First-principles data

At the LC-ωPBE-D3(BJ)/SMD//B3LYP-D4 level, splitting of Si(CH3)(OH)2–OSiH3 (a cluster mimicking low-k organosilica) at the Si–O bond by OH⁻ under aqueous conditions (explicit solvation by 4 further H2O, 1 mol dm⁻³ etchant, by an associative mechanism) (remark: this method missed its lab check) shows a Gibbs energy of the reactant complex relative to the separated reactants (25 °C) of -12.3 kJ/mol, a Gibbs energy of the first transition state relative to the separated reactants (Si-O forms, 25 °C) of 55.9 kJ/mol, a Gibbs energy of the intermediate relative to the separated reactants (adduct, 25 °C) of 32.2 kJ/mol, a Gibbs energy of the second transition state relative to the separated reactants (Si-O breaks, 25 °C) of 45.9 kJ/mol and a Gibbs energy of the product complex relative to the separated reactants (25 °C) of -8.0 kJ/mol.
At the r2SCAN molecular dynamics level, the recoil ejection of AsS from the surface of GaAs(100)-(2×2), ending in As-S pairs (kick along the outward normal to the group AsS as a whole with ligands that it shared with its neighbours, which has 2 As-Ga and 2 S-Ga bonds to the surface and whose As is outermost, 1.28 nm² cell at 0 K, one trajectory after a recoil of 7.787 eV) shows a greatest force pulling the AsS back of 4.52 eV/Å, a rise of the AsS at the greatest force of 0.900 Å, an angle of its flight from the normal (as the AsS comes clear) of 8 degrees, a kinetic energy of its lateral motion (as the AsS comes clear) of 0.01 eV, a kinetic energy of its rotation and vibration (as the AsS comes clear) of 0.01 eV and a kinetic energy of the slab (as the AsS comes clear) of 1.14 eV.
At the ωB97M-V/C-PCM//B3LYP-D4 level, aqueous Zr–N bond cleavage by HF and H3O⁺ in the ZrF3-NHZr(OH)3 cluster model of an oxidized zirconium nitride surface (3 extra explicit H2O, [preassociated etchant] = 1 M, via initial coordination of the entering group to the metal) (remark: this method missed its lab check; the change with temperature is unreliable; the metal has fewer neighbors than in many solids, so may react far more easily than its film; the metal may hold too few waters; ωB97M-V's barriers on metals are below measured ones; forms with a further bridge, which can be much lower, were left out) shows a log10 of the Eyring rate per bond in s⁻¹ (80 °C, 1 mol/L of preassociated etchant) of 7.3.
According to RPBE on rescaled rev-vdW-DF2 geometries, P in place of one Si atom 0.7 Å below the Si/Ti-terminated TiSi(210) surface (axes b < c < a) (remark: the same calculation in rev-vdW-DF2 missed its lab check on pure metals) has a substitution energy (P taken from gaseous PH3 minus 3/2 H2, Si returned to solid Si) of -0.52 eV and a segregation energy (from the like site 5.0 Å deep, negative if this site is favored) of -0.23 eV.
At the r2SCAN + Landauer transport level, W substituting for Si at the Σ9 (221)[1-10] symmetric tilt grain boundary of fluorite CoSi2 (areal solute density 2.36 atoms/nm²) (remark: this method missed its lab check on pure metals' clean boundaries; the solute changed the boundary's structure; may not be converged) shows a specific resistance added to the clean boundary's of 0.92 fΩ m², a specific resistance of 2.91 fΩ m², a mean electron reflection probability of 70.2 % and a Landauer conductance per area of 0.2417 ×10¹⁵ S/m².
According to HSE06 hybrid DFT, the hafnium-oxygen pair (Hf_Ga–O_i) in monoclinic gallium oxide (charge 0, spin 1/2, on the Ga site with 6 O at a mean 2.00 Å, about C1 symmetry, nucleus: Ga with 6 O at 1.86 to 2.19 Å, 3.34 Å from the atom with the most spin) (remark: this charge is never the stable one; the isotropic part lacks core polarization) has a principal ⁶⁹Ga hyperfine value (smallest in size) of -28.7 MHz, a principal ⁶⁹Ga hyperfine value (middle in size) of -31.3 MHz and a principal ⁶⁹Ga hyperfine value (largest in size) of -31.5 MHz.
According to HSE06 hybrid DFT, the gallium-gallium pair (Ga_Ge–Ga_Ge) in rutile germanium dioxide (charge 0, spin 1, about Cs symmetry, nucleus: Ge with 6 O at 1.82 to 1.93 Å, 1.93 Å from the atom with the most spin) has a quadrupole coupling eQVzz/h of ⁷³Ge of 19.2 MHz, a field-gradient asymmetry η of 0.56, a net spin on the atom (in its Voronoi cell) of -0.009 electrons, a net s spin on the atom (in its PAW sphere) of -0.003 electrons, a net p spin on the atom (in its PAW sphere) of -0.008 electrons and a net d spin on the atom (in its PAW sphere) of -0.002 electrons.
At the HSE06 hybrid DFT level, substitutional palladium on the magnesium site (Pd_Mg) in cubic Mg3CdTe4 (P-43m) (alloy with ordered site occupancies) shows a highest stable charge of 1 e and a lowest stable charge of -2 e.
According to HISS + transition-state theory with r2SCAN prefactors, interstitial H in amorphous In-Zn-O with an In/Zn atomic ratio of 1/5 (150-atom supercell, sample 5) (remark: a learned potential made the glass; the activation energy is too high, to judge by measurements) has a log10 of the defect's diffusivity in cm²/s (charge +1, at 100 °C) of -17.6 and a log10 of the defect's diffusivity in cm²/s (charge +1, at 200 °C) of -14.1.
According to HSE06 hybrid DFT, the titanium-yttrium pair (Ti_Al–Y_Al) in wurtzite aluminum nitride (P63mc) (charge 0, spin 1/2, about Cs symmetry, nucleus: Al with 4 N at 1.87 to 1.90 Å, 3.17 Å from the atom with the most spin, mean of 2 alike) (remark: the isotropic part lacks core polarization) has an isotropic ²⁷Al hyperfine coupling a of 14.0 MHz and an axial ²⁷Al hyperfine coupling b (A∥ = a + 2b) of 1.16 MHz.
At the r2SCAN meta-GGA level, an O dangling bond (backed by one Si) with F in place of the O near the interface of SiO2 on Si0.75Ge0.25(001) strained to Si (5.4 Å into the amorphous SiO2 from interface 1) (remark: one site in one model; not checked against measurements) shows a passivation reaction energy (negative if exothermic) exchanging atoms with F2 molecules and O2 molecules (Fermi level at mid-gap of Si0.75Ge0.25) of -2.81 eV.
At the PBEsol on rescaled r2SCAN geometries level, a freestanding 1.19-nm-thick (101)-oriented thin film of tetragonal MoSi2 (molybdenum disilicide) (I4/mmm) (atomic layers: 12, termination: Si on Mo (both surfaces), as-cut outer layer spacing: 0.99 Å, adsorbate: O (ordered, top surface), coverage: 7.4 atoms/nm², temperature: 300 K, current direction: [1-1-1]) (remark: not checked against measurements) shows a ballistic conductance per width of 5.59 G₀/nm, a ballistic conductance per cross-sectional area of 0.366 ×10¹⁵ S/m², a ratio to the bulk's ballistic conductance per area of 2.35, a ratio to the bulk's conductivity (at the same constant relaxation time) of 0.905 and a ratio to the clean film's ballistic conductance (along the same crystal direction) of 0.883.
At the RPBE//rev-vdW-DF2 level, the reaction CFO* → CF* + O* on Pt(111) (remark: not checked against measurements) shows a reaction energy (each species adsorbed separately) of 0.84 eV.
At the r2SCAN on HSE06 geometries level, substitutional lead on the hafnium site (Pb_Hf) in monoclinic hafnium oxide (P21/c) (charge -1, spin 1/2, about C1 symmetry, nucleus: Hf with 7 O at 1.99 to 2.25 Å, 3.93 Å from the atom with the most spin) (remark: this charge is never the stable one) shows a net spin on the atom (in its Voronoi cell) of 0.008 electrons.
According to r2SCAN with a full core hole, an O atom (neighbours Ga at 1.82 Å (which has 4 O), Ga at 1.94 Å (5 O), Ga at 1.96 Å (5 O); 2.17 Å from the defect) at an O vacancy (charge +2; the missing O was bonded to 2 In and 1 Ga; nearest metals Ga at 2.1 Å, In at 2.2 Å, In at 2.4 Å, Ga at 2.9 Å and Ga at 3.4 Å) in amorphous In-Ga oxide (In:Ga = 1:2) (remark: such values missed their lab check; a learned potential made the glass) has a shift of the onset of the O K-edge absorption (relative to the same atom without the defect) of 0.22 eV and a shift of the centroid of the O K-edge absorption (relative to the same atom without the defect) of -0.03 eV.
According to LAK on r2SCAN geometries, an O atom (bonded to 2 In and 1 Ga; 2.79 Å from the defect) at interstitial H (charge -1; as H on metal; nearest metals In at 1.8 Å, In at 1.9 Å, Zn at 3.0 Å, In at 3.2 Å and Ga at 3.2 Å) in amorphous In-Ga-Zn oxide (In:Ga:Zn = 3:2:1) (remark: such values missed their lab check; a learned potential made the glass; usually not the lowest form at this charge; includes a lasting rearrangement of the glass) has a quadrupole coupling C_Q of ¹⁷O of 4.40 MHz.
According to LAK on r2SCAN geometries, a Ga atom (bonded to 5 O; to 4 O without the defect; 3.70 Å from the defect) at an O vacancy (charge 0; the missing O was bonded to 3 Ga; nearest metals Ga at 1.5 Å, Ga at 1.6 Å, Ga at 2.6 Å, Ga at 3.5 Å and Zn at 3.5 Å) in amorphous In-Ga-Zn oxide (In:Ga:Zn = 1:4:1) (remark: such values missed their lab check; a learned potential made the glass) has a quadrupole coupling C_Q of ⁷¹Ga of -32.3 MHz.
According to r2SCAN-D4//ωB97X-D3(BJ), the gas-phase formation of W(OH)2F4 and HF from W(OH)F5 and H2O by protonolysis (remark: the same calculation in ωB97M-V missed its lab check on activation energies) has an activation enthalpy at 298 K (from separated reactants, singlet path) of 47.7 kJ/mol.
According to PBEsol on HSE06 geometries, substitutional sodium on the aluminum site (Na_Al) in corundum (alumina) (charge 0, spin 1, about C1 symmetry, nucleus: Al with 6 O at 1.81 to 2.02 Å, 1.88 Å from the atom with the most spin, mean of 2 alike) has a quadrupole coupling eQVzz/h of ²⁷Al of -5.53 MHz and a net spin on the atom (in its Voronoi cell) of -0.003 electrons.
According to r2SCAN meta-GGA, an O atom (bonded to 3 Ga at 1.87 to 1.96 Å) in amorphous In-Ga-Zn oxide (In:Ga:Zn = 1:2:1) (defect-free, quenched sample 7) (remark: such values missed their lab check; a learned potential made the glass) has a quadrupole coupling C_Q of ¹⁷O of 5.96 MHz and a field-gradient asymmetry η of 0.04.
According to r2SCAN ΔSCF, a Ga atom (with a share of the trapped electrons; neighbours O at 1.90, 1.96 and 2.01 Å; nearest metal Ga at 2.62 Å; 1.43 Å from the defect) at an O vacancy with one H 2.9 Å away (charge -1; as H on metal; the missing O was bonded to 1 In and 2 Ga; the metals nearest to the vacant site are Ga at 1.4 Å, Ga at 1.6 Å, In at 2.2 Å, Ga at 2.8 Å and Ga at 3.5 Å) in amorphous 2:3:1 indium-gallium-zinc oxide (remark: not checked against measurements; a learned potential made the glass; metals trap two of the electrons, and in HSE06 such forms are almost never as stable as charge +1; without the cell's charged background, about 0.2 eV higher per unit of positive charge) has a core-level Ga 2p binding-energy shift (relative to its element's mean in the defect-free film) of -0.17 eV.
At the HSE06 hybrid DFT level, an Al vacancy in the near-interface region of Si3N4 on polar-face Al0.25Ga0.75N (distance into Al0.25Ga0.75N from interface 1 of 5.8 Å, interface 1 being the metal-polar (0001) face of Al0.25Ga0.75N against Si3N4, neighbours 4 N) (remark: one site in one model; this method missed its lab check) shows a transition level above valence band of Al0.25Ga0.75N (0/-1) of 1.57 eV, a transition level below conduction band of Al0.25Ga0.75N (0/-1) of 2.15 eV, a transition level above valence band of amorphous Si3N4 (0/-1) of 0.74 eV, a transition level below conduction band of amorphous Si3N4 (0/-1) of 3.70 eV, a transition level above valence band of Al0.25Ga0.75N (-1/-2) of 1.65 eV and a transition level below conduction band of Al0.25Ga0.75N (-1/-2) of 2.07 eV.
According to RPBE//r2SCAN+rVV10, the ligand transfer O* + SF4 → O-SF3* + F*, which hands F to a top Ni atom (originally bonded to 5 O) on clean (100) surface of NiO (1.38 nm² surface cell) (remark: not checked against measurements) has an adsorption energy before reaction (negative if bound) of 0.20 eV and a reaction energy (from the separated reactants to the product) of 0.16 eV.
According to r2SCAN meta-GGA, Cr segregated at the Σ3 (112)[1-10] symmetric tilt grain boundary in fcc Cu (solute at its minimum-energy site, area per solute 0.63 nm²) has a shortest Cr-Cu distance from the solute of 2.51 Å, a Bader charge of the Cr solute of 0.78 e, a Hirshfeld magnetic moment of the Cr solute of 3.56 μB and a Voronoi volume of the Cr solute of 13.1 Å³.